Simulation summary

amorphous SiO2 with 4.1 OH per nm², etch step (*O)3Si(OH) + H2O(g) → (*O)2Si(OH)2 + *OH (H2O breaking the Si-O back bond, with a neighbouring group of the surface as the proton's relay), at the Si that starts bonded to O at 1.59, O at 1.62, O at 1.64 and O at 1.65 Å, whose 1.65 Å bond breaks, 1.45 nm² cell by r²SCAN+rVV10 (remark: one patch of a glass that a learned potential made; one site of one small amorphous model; the surface is metastable, as it has a lower form) → TS imag. freq. (lower limit) 815 cm-1